DFT (PBEsol) run on Sr2PtIn3Ga4 (P-4m2) finished: lowest ω_opt(Γ) (< 0 if imaginary) = -33.65 cm⁻¹
MACE-MPA-0 (machine-learned potential) run on Hf5Ru4Co (P4/mmm) finished: lowest ω_opt(Γ) (< 0 if imaginary) = 42.30 cm⁻¹
DFT (PBEsol) run on SrLi2Pt (Cmcm) finished: lowest ω_opt(Γ) (< 0 if imaginary) = 40.01 cm⁻¹
PET-OMat-S (machine-learned potential) run on Mg2ScHg (I4/mmm) finished: lowest ω_opt(Γ) (< 0 if imaginary) = 56.30 cm⁻¹
SevenNet-l3i5 (machine-learned potential) run on Ce2Co2PbGeH2 (P4mm) finished: lowest ω_opt(Γ) (< 0 if imaginary) = 47.02 cm⁻¹
DFT (PBEsol) run on WRu8 (I4/mmm) finished: lowest ω_opt(Γ) (< 0 if imaginary) = 123.1 cm⁻¹
DFT (PBEsol) run on vacancy-ordered double perovskite Cs2TeBr6 (Fm-3m) finished: lowest ω_opt(Γ) (< 0 if imaginary) = 28.59 cm⁻¹, direction-averaged optical dielectric constant = 4.225, polarization-averaged long-wavelength refractive index = 2.055, signed birefringence (n_ε − n_ω) = 0.000
HISS run on SrCd5 (F-43m) finished: lowest ω_opt(Γ) (< 0 if imaginary) = 46.10 cm⁻¹
SevenNet-0 (machine-learned potential) run on NaHf2Cl6 (P-31m) finished: lowest ω_opt(Γ) (< 0 if imaginary) = -45.33 cm⁻¹
DFT (PBEsol) run on MnFeZn4 (Immm) finished: lowest ω_opt(Γ) (< 0 if imaginary) = 30.66 cm⁻¹
MACE-MPA-0 (machine-learned potential) run on HfPd3Si5 (Imm2) finished: lowest ω_opt(Γ) (< 0 if imaginary) = 40.81 cm⁻¹
MACE-MPA-0 (machine-learned potential) run on BaLa2PbO6 (R-3) finished: lowest ω_opt(Γ) (< 0 if imaginary) = 73.10 cm⁻¹
PET-OMat-S (machine-learned potential) run on NbAl8 (I4/mmm) finished: lowest ω_opt(Γ) (< 0 if imaginary) = 60.14 cm⁻¹
DFT (PBEsol) run on MoCr4Al (F-43m) finished: lowest ω_opt(Γ) (< 0 if imaginary) = 210.2 cm⁻¹
DFT (PBEsol) run on RbKZnSe (F-43m) finished: lowest ω_opt(Γ) (< 0 if imaginary) = 45.96 cm⁻¹
DFT (PBEsol) run on W5Nb (P4/mmm) finished: lowest ω_opt(Γ) (< 0 if imaginary) = 90.55 cm⁻¹